{"compound": "tetragonal TiV2N(001) slab", "space_group": "P4/nmm, No. 129", "method": "r2SCAN", "remark": "on (001), O next to Ti, H to N and Ti", "energy barrier for H2O dissociation from the molecularly adsorbed state (r²SCAN) [eV]": 0.41, "r2SCAN transition-state energy for H2O dissociation [eV]": -0.184}
{"compound": "C40 HfSn2(0001) slab", "method": "r2SCAN", "remark": "on (0001), O next to Hf, H to Hf and Sn", "energy barrier for H2O dissociation from the molecularly adsorbed state (r²SCAN) [eV]": 0.53, "r2SCAN transition-state energy for H2O dissociation [eV]": -0.491, "r2SCAN energy of H2O fragments coadsorbed on neighboring sites [eV]": -1.48}
{"compound": "orthorhombic La2Ir3Al5(010) slab", "space_group": "Ibam, No. 72", "method": "r2SCAN", "remark": "on (010), O next to Al and La, H to Al, Ir and La", "energy barrier for H2O dissociation from the molecularly adsorbed state (r²SCAN) [eV]": 0.36, "r2SCAN transition-state energy for H2O dissociation [eV]": -0.386}